vacant As site close to the coherent, pseudomorphic In0.5Ga0.5As/InP(001) interface, in the In0.5Ga0.5As, 3.7 Å away from interface 1, site bonded to 2 gallium and 2 indium atoms by HSE06 (remark: one site in one model; this method missed its lab check) => one third of the trace of the 69Ga hyperfine tensor A, atom with the most spin, charge state 0 1913.8 MHz